## Al2CuNi in P4/mmm
DFT (r2SCAN) results
resistivity at 300 K: 5.7 μΩ cm

## hafnium carbide (HfC) in Fm-3m, in the TaC lattice
DFT (r2SCAN) results
resistivity at 300 K: 9.0 μΩ cm
experiment: unstrained HfC (rock salt, Fm-3m): resistivity = 45 μΩ cm

## bct indium, under biaxial strain of +1% in the (110) plane
DFT (r2SCAN) results
resistivity at 300 K: 9.7 μΩ cm
experiment: unstrained In (I4/mmm): resistivity = 8.75 μΩ cm (295 K, residual resistivity subtracted)

## NaTl-type LiZn in Fd-3m
DFT (r2SCAN) results
resistivity at 300 K: 7.3 μΩ cm

## L12 Pt3Lu
DFT-PBEsol results
resistivity at 300 K: 14.4 μΩ cm

## AlLaSi in P-6m2
DFT-PBEsol results
remark: doubtful
resistivity at 300 K: 35.7 μΩ cm

## anti-CdI2-type silver oxide
DFT (r2SCAN) results
remark: doubtful
resistivity at 300 K: 37.1 μΩ cm

## Al2IrTi in I-4m2
DFT-PBEsol results
resistivity at 300 K: 43.5 μΩ cm